tetragonal tantalum niobium nitride (TaNbN) (P4/nmm) | DFT-PBEsol | elastic stiffness coefficient c33 427.7 GPa | elastic stiffness coefficient c44 94.26 GPa
trigonal lithium titanium sulfide (LiTi3S6) (P-3m1) | DFT (LDA) | density of states N(E) averaged over approximately E_F ± 0.4 eV 0.362 states/eV per atom
trigonal Ge2SbGaTe5 (P3m1), neutral Te antisite on the Ga site (Te_Ga), calculated in a cell of 36 atoms | rev-vdW-DF2 | density of states N(E) averaged over approximately E_F ± 0.4 eV 0.309 states/eV per atom
rhombohedral indium telluride (InTe) (R3m), two-dimensional (2D) nanosheet, thickness of 3 layers | PBE+D3(BJ) (remark: doubtful) | CBM effective mass 0.11 m0
monoclinic PtSeS (P2_1/c) | TPSS (remark: doubtful: it includes the strain energy of another functional's geometry) | E_form -0.17 eV per atom
zinc-blende Si0.5Ge0.5 | PW91 | highest Gamma-point phonon wavenumber of the calculated cell 401.4 cm^-1 | enthalpy of mixing ΔH_mix with respect to pure Fd-3m germanium and Fd-3m silicon 32.74 meV per atom
Ba2ZnWO6 (Fm-3m) | DFT (r2SCAN) | calculated band gap E_g 3.07 eV
A15 Nb3Ge, Sb on the Ge site (Sb_Ge), 1 out of 8 | DFT-PBEsol | ΔE_sub 0.09 eV